BeAg2SiTe3S [#1] by DFT (PBEsol) → polycrystalline shear wave velocity 1.918 km s⁻¹, Debye characteristic temperature from elastic data 219.9 K
BaCoC2O6 [#166], spins antiparallel between neighbouring (0001) planes by DFT (PBEsol) → net magnetic moment μ 0.0 μ_B/atom
Xe [Im-3m] by HSEsol → electron band mass 0.45 m_0
Cd2HgO3 [#12] by r2SCAN meta-GGA → computed bandgap 0.0 eV
Ba2HfOS3 [#71], ε_biax = -0.5% in the (001) plane by evGW0@r²SCAN → computed minimum vertical band gap 3.177 eV
MgPdPtGe2 [#119] by r²SCAN+SOC → enthalpy of formation -0.4 eV atom⁻¹
Sr3Ga2S6 [#139] by TM → volume per atom 24 Å^3/atom
manganese tetraboride [#71], +1.5% biaxial (001) strain at constant perpendicular cell length by DFT (PBEsol) → average nearest-neighbor distance 1.779 Å, min. Mn–1NN distance 2.053 Å, longest center-to-vertex distance in the Mn coordination polyhedron 2.204 Å
Hf2SnSSe5 [#156], ε_biax = +1% in the (0001) plane by HSE06+D3 → computed minimum vertical band gap 1.871 eV, hole effective mass (harmonic mean over directions) 0.297 m_0, energy difference ΔE with respect to the unstrained lattice 2.622 meV atom⁻¹, ⟨σ_∥⟩ (tension positive) 1.401 GPa
CdSnBr6 [#147] by HSE06 hybrid DFT (remark: doubtful: it includes the strain energy of another functional's geometry) → energy difference ΔE with respect to the R-3 ordered configuration -11.49 meV atom⁻¹
Bi2SbS2 [#12], ε_biax = +4.5% in the (001) plane by DFT (PBEsol) → mean density of states in a window of roughly ±0.2 eV centred on E_F 0.062 states/eV per atom, energy difference ΔE with respect to the unstrained lattice 15.43 meV atom⁻¹, ⟨σ_∥⟩ (tension positive) 2.018 GPa
Cd2Ge2PBi2As [#1], P1 chemical order, 50% hetero-pairs by SevenNet-l3i5 (machine-learned potential) → modulus of rigidity (Hill average) 8.15 GPa, Young's modulus (Voigt–Reuss–Hill average) 22.77 GPa, maximum zone-centre vibrational frequency of the computational cell 324.2 cm^-1, energy difference ΔE with respect to the C2 ordered configuration -13.53 meV atom⁻¹, ν_H 0.397, v_L (polycrystal) 2.773 km s⁻¹